Computed values

amorphous HfO2 with 6.7 OH/nm², reaction O-H* + HfCl4 → O-HfCl3* + HCl at a full inhibitor layer of phenylphosphonic acid (bound by PhPO3H2 + OH* → PC6H5O3* + H* + H2O; 3.3 per nm²), less one molecule per cell,, 1.19 nm² slab cell, gas phase at 10 Pa
functional: transition-state theory on r2SCAN+rVV10
remark: not checked against measurements; from a constrained structure, not a true saddle; one patch of a glass that a learned potential made; the true top may be higher; with estimated vibrations
log10 of the prefactor of the reaction from the adsorbed state in s⁻¹ (250 °C): 12.6
log10 of the rate constant of the reaction from the adsorbed state in s⁻¹ (250 °C): 1.6

clean Ru(10-10) surface, tetrakis(dimethylamido)hafnium adsorbed on a full inhibitor layer of aniline (bound by aniline → C6H6N* + ½ H2; 3.3 per nm²), less one molecule per cell,, 0.92 nm² periodic slab model
functional: optB88-vdW//r2SCAN+rVV10
remark: not checked against measurements; crowded by its periodic images; its electronic state is in doubt; r2SCAN+rVV10's magnetism here may be an artefact
molecular adsorption energy (negative if bound): -1.44 eV

amorphous SiO2 with 4.1 OH/nm², reaction O-H* + SiHCl3 → O-SiHCl2* + HCl, 1.45 nm² slab cell, gas phase at 10 Pa
functional: transition-state theory on rev-vdW-DF2//r2SCAN+rVV10
remark: this method missed its lab check on sticking probabilities; a lower path may exist; one patch of a glass that a learned potential made; the adsorbed and transition states count from slightly different forms of the surface; the reference surface relaxed to a lower form; the slab has a lower form
Arrhenius activation energy of the reaction from the adsorbed state (250 °C): 0.86 eV
log10 of the rate constant of the reaction from the adsorbed state in s⁻¹ (250 °C): 2.7

clean W(110) surface, reaction [C6H6N]* + ZrCl4 → Cl* + [C6H6N]ZrCl3* at a full inhibitor layer of aniline (bound by aniline → C6H6N* + ½ H2; 2.7 per nm²), 1.48 nm² periodic slab model
functional: r2SCAN+rVV10
remark: not checked against measurements; from a constrained structure, not a true saddle
transition-state energy (relative to the separated reactants): -0.93 eV

bare (100) face of TiN, reaction Ru(EtCp)2 → C14H17Ru* + H* (by C-H scission, on the surface's metal atoms; Ru(EtCp)2 = bis(ethylcyclopentadienyl)ruthenium) at a full inhibitor layer of octylphosphonic acid (bound by OctPO3H2 → PC8H18O3* + ½ H2; 5.0 per nm²), 1.78 nm² periodic slab model
functional: rev-vdW-DF2//r2SCAN+rVV10
remark: not checked against measurements; from a constrained structure, not a true saddle
transition-state energy (relative to the separated reactants): 3.21 eV
shift of the transition-state energy by the inhibitor (inhibited less uninhibited surface, each at its best site): 2.72 eV